{"compound": "MgCd3Se4", "space_group": "P-43m, No. 215", "method": "HSE", "theoretical band gap [eV]": 1.98}
{"compound": "HfBiTe", "space_group": "R-3m, No. 166", "method": "r2SCAN+D3(BJ)", "near-Fermi-level density of states (DOS, window half-width ≈ 0.2 eV) [states/eV per atom]": 0.414}
{"compound": "In2B2PAs3", "space_group": "Cm", "system": "(010) surface, 5.6 Å film", "method": "DFT-LDA", "theoretical direct band gap [eV]": 0.252}
{"compound": "(11-20) BaMoF6 surface", "space_group": "R-3m, No. 166", "system": "thickness t = 11.2 Å", "method": "r²SCAN", "magnetic moment per atom [μB/atom]": 0.25}
{"compound": "Mn9Fe3Co2Ge2", "space_group": "Pm", "method": "GGA-PBEsol", "remark": "doubtful", "V/N [A^3/atom]": 11.1}
{"compound": "Ga3AlB4N8", "space_group": "P3m1, No. 156", "system": "point defect Si_B (site 2 of 4), doped with 25% silicon", "method": "AM05", "remark": "doubtful", "total spin moment per cell [Bohr magnetons]": 0.284, "maximum spin magnetic moment on a single atom [Bohr magnetons]": 0.114}
{"compound": "CoTeI", "system": "point defect V_I^× in a sheet, 36 atoms per supercell", "method": "GGA-PBEsol", "workfunction [eV]": 4.91}
{"compound": "(101) Zr4AuGa surface", "space_group": "P4/mcc, No. 124", "system": "thickness t = 4.2 Å", "method": "GGA-PBEsol", "surface energy σ [J/m2]": 1.77}
{"compound": "Ba3Ga2Si2", "space_group": "C2/m", "system": "Al substituting for Si, 1 in 10", "method": "r²SCAN", "a-axis lattice constant [Å]": 6.650, "length of lattice vector b [Å]": 19.90, "unit cell dimension c [Å]": 4.289, "avg. dopant–NN distance (2 neighbors) [Å]": 2.578, "atomic volume change ΔΩ/Ω0 [%]": 1.294}
{"compound": "D022 VAl3", "method": "BLYP", "near-Fermi-level density of states (DOS, window half-width ≈ 0.4 eV) [states/eV per atom]": 0.281}
{"compound": "Sn3BiTe4", "space_group": "R-3m", "method": "GGA-PBEsol", "near-Fermi-level density of states (DOS, window half-width ≈ 0.2 eV) [states/eV per atom]": 0.524}
{"compound": "ZrTi2Re8Al", "space_group": "P3m1, No. 156", "method": "OFR2", "near-Fermi-level density of states (DOS, window half-width ≈ 0.4 eV) [states/eV per atom]": 0.788}
{"compound": "W3MoS2Se4Te2", "space_group": "P3m1, No. 156", "method": "r2SCAN+D3(BJ)", "theoretical electronic gap between occupied and empty levels [eV]": 0.057}
{"compound": "Mg2Ir5B2Ge", "space_group": "P4/mbm, No. 127", "system": "point defect Sb_Ge, 1 out of 4", "method": "rev-vdW-DF2", "near-Fermi-level density of states (DOS, window half-width ≈ 0.4 eV) [states/eV per atom]": 0.196}
{"compound": "In2Ag12AlGa", "space_group": "I4/mmm", "method": "GGA-PBEsol", "V/N [A^3/atom]": 17.0}
{"compound": "Zr3Ru2Sn3", "space_group": "P-62m, No. 189", "method": "r²SCAN", "V/N [A^3/atom]": 20.1}